{"compound": "gaseous AuCl3", "system": "name: gold trichloride", "method": "B2GP-PLYP-D3(BJ)//ωB97X-D3(BJ)", "remark": "this method's mean absolute error is over its lab check's limit", "adiabatic EA [eV]": 4.45}
{"compound": "gaseous BH(AsH3)", "system": "name: (arsine)hydridoboron", "method": "CCSD(T)//ωB97X-D3(BJ)", "remark": "not checked against measurements; a ground state's spin is unsure; a species has a lower, rearranged form; the neutral has a lower form; this method's vertical and adiabatic electronic energies are in an impossible order, so at least one is poor", "electron affinity (adiabatic, anion rearranged) [eV]": 3.77}
{"compound": "gaseous Mn(CO)", "system": "name: carbonylmanganese", "method": "r2SCAN-D4//ωB97X-D3(BJ)", "remark": "not checked against measurements; this method's vertical and adiabatic electronic energies are in an impossible order, so at least one is poor", "adiabatic EA [eV]": 0.98, "anion vertical detachment energy [eV]": 0.76}
{"compound": "gaseous GaCl(iPr-amd)", "system": "name: chloro(N,N'-diisopropylacetamidinato)gallium", "method": "ωB97M-V//ωB97X-D3(BJ)", "remark": "not checked against measurements", "adiabatic EA [eV]": 1.90}